formula & space group & case & theory & remark & specific surface energy [J m⁻²] & experimental value \\
\hline
beta-Si$_3$N$_4$(0001) slab & - & d$_{slab}$ = 7.3 Å & PBE+D3 & doubtful: it includes the strain energy of another functional's geometry & 2.96 & Si3N4 (phase not stated): mean surface energy 1.8 J/m² (powder, clean, not oxidised) \\
Pd2Al & Pnma & (010) surface, 8.2 Å film & PBE & - & 1.57 & - \\
ZrTiSi$_2$(100) slab & Pmn2$_1$ & d$_{slab}$ = 3.7 Å & PET-OMAD-S (machine-learned potential) & - & 2.09 & - \\
NaLaO$_2$(001) slab & I4$_1$/amd & d$_{slab}$ = 11.4 Å & PBE & - & 0.49 & - \\
Ir2Co & Immm & (100) surface, 5.3 Å film & PET-OMat-S (machine-learned potential) & - & 2.67 & - \\
delafossite PdCoO$_2$(10-10) slab & - & d$_{slab}$ = 5.0 Å & CHGNet 0.3.0 (machine-learned potential) & - & 0.74 & - \\
FePdNi & Imm2 & (010) surface, 5.3 Å film & LDA & doubtful: it includes the strain energy of another functional's geometry & 2.71 & - \\
orthorhombic MgGeN2 & Pna21 & (010) surface, 10.0 Å film & PBE & doubtful: it includes the strain energy of another functional's geometry & 1.69 & - \\
CdS(11-20) slab & P6$_3$/mmc & d$_{slab}$ = 11.5 Å & vdW-DF-cx & doubtful: it includes the strain energy of another functional's geometry & 0.71 & - \\
CrAu4 & I4/m & (110) surface, 9.2 Å film & MACE-MPA-0 (machine-learned potential) & - & 0.97 & - \\
Th2S3-type Ti$_2$O$_3$(100) slab & - & d$_{slab}$ = 7.9 Å & PBE & - & 1.42 & - \\
InGa2PAs2 & I-4m2 & (100) surface, 8.1 Å film & PBEsol & - & 0.65 & - \\
YCo$_2$Ge$_2$(100) slab & I4/mmm & d$_{slab}$ = 7.8 Å & PBEsol & - & 2.00 & - \\
SrAg2 & Imma & (110) surface, 4.0 Å film & PBEsol & - & 0.84 & - \\
BeCdSSe(11-20) slab & R3m & d$_{slab}$ = 7.7 Å & PET-OMat-S+D3(BJ) (machine-learned potential) & - & 0.50 & - \\
NiAu(10-10) slab & R-3m & d$_{slab}$ = 4.9 Å & PBE & - & 1.03 & - \\